1. ZrO2 [P42/nmc], Co on Zr's site: r2SCAN (remark: this charge state isn't settled) cobalt Bader net charge at a total defect charge of +7 1.74 e, cobalt Bader net charge at a total defect charge of +6 1.82 e, cobalt Bader net charge at a total defect charge of +4 1.77 e, cobalt Bader net charge at a total defect charge of +3 1.71 e, cobalt Bader net charge at a total defect charge of 0 1.83 e, cobalt Bader net charge at a total defect charge of -1 1.69 e
2. the reaction SiCl4* → SiCl3* + Cl* on Co/Si-terminated CoSi(100) precovered with 1.3 iPr-amd per nm², 1.56 nm² cell, iPr-amd: N,N'-diisopropylacetamidinate: optB88-vdW//rev-vdW-DF2 (remark: the same calculation in rev-vdW-DF2 missed its lab check on clean surfaces' barriers; any barrier to entering the layer is left out; DFT didn't follow the whole path) E_TS relative to the gas-phase reactant -0.15 eV
3. wurtzite AlN [P6_3mc, #186], Ti–Zr complex (Ti_Al–Zr_Al), charge -1, spin 1/2, about Cs symmetry, nucleus: Al with 4 N at 1.84 to 1.90 Å, 3.27 Å from the atom with the most spin, mean of 2 alike: DD-PBE0 on HSE06 geometries (remark: the ground state is unsure) quadrupole coupling constant C_Q(²⁷Al) -2.84 MHz, net unpaired spin inside the atomic Voronoi polyhedron 0.006 electrons
4. m-HfO2(-111) fluorinated to 18.3 F per nm², reaction Hf(acnac)3* + F* → Hf vacancy + HfF(acnac)3(g) (acnac = 4-iminopent-2-en-2-olate) at a top Hf atom (originally bonded to 6 F; already out on the surface, 6.3 Å from its lattice site), in a rebuilt form of the surface, 1.31 nm² cell: ωB97M-V//r2SCAN+rVV10 (remark: not checked against measurements; crowded by its periodic images; includes a rearrangement of the surface; the surface has many rebuilt forms, and lower ones may exist; the surface is metastable, as it has a lower form) energy change on desorption of the etch product 4.20 eV
5. atomic H adsorbed on Si-terminated MnP-type RhSi(011) (axes b < a < c) precovered with 12.6 Si per nm², 1.58 nm² cell: r2SCAN+rVV10//rev-vdW-DF2 (remark: the same calculation in rev-vdW-DF2 missed its lab check on clean surfaces; the search may have missed a lower arrangement of the layer) energy of formation from H2(g) -0.47 eV, change in adsorbate binding energy from the clean surface (positive = weakened, negative = strengthened) -0.10 eV
6. MgCl2(10-14), reaction Mg* + Cl* + Hdmae(g) → Mg(dmae)* + HCl(g) (dmae = 2-dimethylaminoethoxide) at a top Mg atom (originally bonded to 5 Cl), 1.56 nm² cell: rev-vdW-DF2//r2SCAN+rVV10 (remark: not checked against measurements) ligand-uptake reaction energy -0.67 eV
7. interfacial N dangling bond backed by three Ga, with F added, in Al2O3/Al0.25Ga0.75N(0001), 1.2 Å into the Al0.25Ga0.75N from interface 2, the N face, (000-1), of Al0.25Ga0.75N against Al2O3: HISS (remark: one site in one model; the site was built around H, so may be tight; a lower structure may be missing; not checked against measurements) E_bind of F (isolated-atom reference, positive = stable against loss of the atom), same charge 0 with and without the atom 2.54 eV, binding energy relative to an isolated F atom (positive if bound) with the Fermi level at the valence band maximum of Al0.25Ga0.75N 2.54 eV
8. NH2/NH-terminated β-Si3N4(10-10) (4.5 NH2 nm⁻², 4.5 NH nm⁻²), band of the bend of NH bonded to two Si (mixed with the rock of CH3 bonded to N; 2 modes per cell) at the reacting site after the step N-H* + Hf(NMe2)4 → N-Hf(NMe2)3* + HNMe2, 1.3 nm² cell: PBEsol (remark: not checked against measurements; the product may have lower forms; rough, from few k-points) I_IR per cell (in-plane, x + y) 440 km/mol
9. HCOO adsorbed on the (0001) surface of Ru precovered with 3.1 Me-amd per nm², 1.59 nm² cell, Me-amd: N,N'-dimethylacetamidinate: RPBE//rev-vdW-DF2 (remark: the same calculation in rev-vdW-DF2 missed its lab check on clean surfaces; the clean surface's cell may differ in width) change in adsorbate binding energy from the clean surface (positive = weakened, negative = strengthened) 1.26 eV
10. 4H-SiC (P63mc) doped with lead to 3.0×10²¹ cm⁻³ (6.25% of the silicon sites), periodic array of neutral dopants, site beside 4 C (hexagonal), at the undoped r2SCAN lattice, site symmetry 3m, no spin-orbit coupling: TASK on r2SCAN geometries (remark: not checked against measurements; another form is close in energy, and other methods may prefer it; the conduction band edge is ill-defined) shift of the fourth-lowest sublevel of the split conduction band minimum upon doping 0.596 eV, spectral-weight fraction of the fourth-lowest CBM-derived level 8 %
11. Ta hopping along the Rh/TiN coincidence interface (Rh(111) ∥ TiN(111), N-terminated), matched at 16:13 surface cells, rotated by 13.9°, TiN strained by -0.4% and -0.4%: PBEsol (remark: the same calculation in r2SCAN missed its lab check; an idealized interface) energy of substitutional Ta relative to the lowest-energy Ta configuration there 0.00 eV, energy of the Ta–vacancy complex on Rh sites above the most stable Ta configuration there 0.62 eV
12. gas-phase dissociative ionization e⁻ + triaz → (CH3)2CHNNN + iPr⁺ + 2 e⁻, parent molecule: the neutral radical of the 1,3-diisopropyltriazenido ligand: CCSD(T)//ωB97X-D3(BJ) (remark: not checked against measurements) minimum energy thermochemically required for the reaction at 0 K 8.03 eV
13. aqueous oxidation of the Si-Si bond of SiH2F-SiH3 (a silicon cluster model) by H2O2 with F⁻, 3 further explicit waters, etchant at 1 mol/L, its parts already together, multistep oxidation: DLPNO-CCSD(T)/CBS//B3LYP-D4 plus ωB97M-V/SMD solvation (remark: this method missed its lab check) Δ‡G at 25 °C (greatest increase from the reactants or any preceding local minimum, counting those off the path) 44.6 kJ/mol, log10 of the Eyring rate constant per bond (s⁻¹) at 25 °C and 1 M preassociated etchant 5.0
14. (101) surface of α-cristobalite SiO2 with 4.9 Q³ silanols/nm², band of the symmetric C-H stretch of CH3 bonded to C (4 modes per cell) at the reacting site after the step O-SiMe3* + [AlMe2(OiPr)]2 → O-Al2Me3(OiPr)2* + SiMe4 (earlier: SiMe3(NMe2) binds at O-H and loses NMe2 as HNMe2), 1.6 nm² cell: rev-vdW-DF2 (remark: such values missed their lab check in r2SCAN+rVV10; the product may have lower forms) intensity-weighted average harmonic wavenumber 2940 1/cm
15. anatase TiO2, Mg–N complex (Mg_Ti–N_O), charge 0, spin 1/2, about Cs symmetry, nucleus: N with 1 O at 1.36 Å and 2 Ti at 1.95 to 2.02 Å, part of the defect and with the most spin: DD-PBE0 on HSE06 geometries ¹⁴N Fermi contact hyperfine constant 21.3 MHz, ¹⁴N anisotropic hyperfine constant b (A∥ = a + 2b) 34.6 MHz, net unpaired spin inside the atomic Voronoi polyhedron 0.655 electrons
16. isolated slab of 6 cation layers cut parallel to the (100) plane of β-Ga2O3 (space group C2/m), indexed on a 12.2 × 3.0 × 5.8 Å cell, 2×1 cell, bare, doped with 2 N for O and 1 O vacancy per 35 Å² cell, dopants in the outermost cation layer: r2SCAN+rVV10 (remark: not checked against measurements) ⟨CN⟩(N–cation) 3, mean distance from N to its bonded neighbours 1.870 Å, average Bader charge of N -1.50 e, shortest N–V_O distance 2.19 Å, closest N···N contact distance 3.67 Å, shortest distance from O vacancy to N 3.05 Å
17. zb-ZnS:Mg with Mg on 8.33% of cation sites, stress-free, one quasi-random Zn44Mg4S48 cell: LDA (remark: the same calculation in HSE06 missed its lab check) computed VBM–CBM gap (counting any defect levels) 2.20 eV
18. SiH3N(CH3)2 adsorbed on the I-precovered (5.6 nm⁻²), Si-terminated (112) surface of tetragonal MoSi2, 1.24 nm² cell: rev-vdW-DF2 (remark: this method missed its lab check on clean surfaces; the surface itself rearranges; the layer rearranges into a higher form than its reference, and a lower one may exist; the search may have missed a lower arrangement of the layer) adsorption energy E_ads (negative = bound) -0.38 eV, change in adsorbate binding energy from the clean surface (positive = weakened, negative = strengthened) 0.90 eV
19. Al-doped 180° (010) domain wall (Al on the Hf site) in the polar orthorhombic Pca2_1 phase of HfO2, with the tetragonal pattern kept and the polar layers in register, at -1% biaxial strain across the polar axis, charge -1, defect at (0, 0, 0) of the non-polar parent's cell, one defect per 53 Å² of wall, wall moving with oxygen staying in its cation tetrahedron: r2SCAN+rVV10 (remark: not checked against measurements; the wall slides freely from some places; uncorrected for its images' field, which can attract the wall) overall energy barrier for the domain wall to pass the defect, easier direction 0.452 eV, overall DW propagation barrier across the defect site (harder direction) 0.452 eV
20. W monomer on Ta(110) with a quarter of the first-layer atoms replaced by Mn: PBEsol (remark: a lower site may have been missed; the clean slab's structure differs between functionals; the added element's arrangement is assumed) shortest distance to an Mn atom at the most stable adsorption site 2.21 Å, adatom z coordinate at its ground-state site, with the clean surface's topmost atom at z = 0 1.19 Å, Bader charge q in the most favorable site -0.54 e, absolute value of the Hirshfeld-projected spin moment on the adatom, most stable site 0.01 μ_B
21. SiH3(NMe2) adsorbed on Si(100)-(2×1), with one Br on each dimer atom, coverage 0.85 per nm², intact: HSE06-D3//r2SCAN+rVV10 (remark: not checked against measurements) adsorption energy (negative if bound) -0.42 eV
22. monoclinic ZnGaInO4 [P2/m, #10], substitutional Au impurity at the Ga site, Ga and Zn ordered in rows, charge -1, spin 1/2, about Cs symmetry, nucleus: O with 1 Au at 2.07 Å and 3 In at 2.17 to 2.21 Å, 2.07 Å from the atom with the most spin: PBEsol on HSE06 geometries ¹⁷O Fermi contact term -29.6 MHz, ¹⁷O dipolar hyperfine coupling T (A∥ = a_iso + 2T) -12.0 MHz, nuclear quadrupole coupling constant of ¹⁷O -3.41 MHz, net unpaired spin inside the atomic Voronoi polyhedron 0.079 electrons
23. short-circuited TiN(111)/Pca2_1-Hf0.5Zr0.5O2(001)/TiN(111) heterostructure with each electrode terminated by its Ti plane, 8 cation planes thick, ordered alloy, rock-salt TiN strained to fit the film, abrupt single-domain model, polarization counted from cubic fluorite, with Sc in place of all the outermost cations and 1/2 O removed for each outermost cation at its top interface, polarized toward the top interface: LDA on r2SCAN+rVV10 geometries (remark: not checked against measurements; a band edge may be pinned at the Fermi level; the film became distorted at an interface) out-of-plane electric field in the film (negative when opposite to the polarization) -2.1 MV/cm
24. α-Al2O3, substitutional Ag impurity at the Al site, net spin 1 μB at charge -1 and 0 μB at charge -2: DD-r2SCAN (remark: such values missed their lab check) vertical transition energy for radiative electron capture, initial charge state -1 3.84 eV, vertical optical transition energy for electron ionization at q = -2 7.02 eV, vertical emission energy for radiative hole capture at charge state -2 3.13 eV, vertical excitation energy from the VBM to the defect level, initial charge state -1 6.31 eV